Simulation summary

At the HSE06 ΔSCF on r²SCAN geometries level, an O atom (neighbours Zn at 2.07 Å (which has 4 O), Zn at 2.07 Å (4 O), In at 2.09 Å (4 O), In at 2.21 Å (5 O); 2.73 Å from the defect) at an O vacancy (charge +2; the missing O was bonded to 2 In, 1 Ga and 1 Zn; nearest metals Zn at 1.9 Å, Ga at 2.0 Å, In at 2.3 Å, In at 3.1 Å and In at 3.6 Å) in amorphous InGaZnO4 of low density (5.24 g/cm³) (remark: not checked against measurements; a learned potential made the glass; includes a lasting rearrangement of the glass; without the cell's charged background, about 0.2 eV higher per unit of positive charge) shows an E$_B$(O 1s) − ⟨E$_B$(O 1s, defect-free film)⟩ of -0.14 eV.

According to r²SCAN ΔSCF, an O atom (neighbours Ga at 1.86 Å (which has 4 O), Ga at 1.98 Å (4 O), Zn at 2.06 Å (4 O), Zn at 2.08 Å (4 O); 3.01 Å from the defect) at an O vacancy (charge 0; the missing O was bonded to 2 Ga and 1 Zn; nearest metals Ga at 1.3 Å, Ga at 1.7 Å, Zn at 2.3 Å, Ga at 3.1 Å and Zn at 3.1 Å) in a-InGaZnO (In:Ga:Zn = 1:3:6) (remark: not checked against measurements; a learned potential made the glass) has an E$_B$(O 1s) − ⟨E$_B$(O 1s, defect-free film)⟩ of 1.26 eV.

At the RPBE ΔSCF on r²SCAN+rVV10 geometries level, an O atom (bonded to H and C, and to Ir of the surface) of intact adsorbed EtOH on bare Ir(111) (coverage 0.98 per nm²) (remark: not checked against measurements) shows a core-level O 1s binding-energy shift (relative to O bonded to H and C in gaseous EtOH, after adding the adsorbate-free surface's work function) of -0.72 eV.

At the HSE06 ΔSCF on r²SCAN geometries level, the ($\mathrm{C_{O}}$–$\mathrm{V_{O}}$) defect complex in monoclinic zirconia [P2$_1$/c, monoclinic] (charge -2, on the O site with 4 Zr at 2.15 to 2.27 Å, atom: O with 3 Zr at 2.00 to 2.18 Å, 2.6 Å from the defect) (remark: such values missed their lab check) shows an O 1s binding energy shift with respect to the corresponding site in the pristine bulk of -0.72 eV and an O 1s core-level binding energy shift relative to the average over O sites in the perfect crystal of -0.97 eV.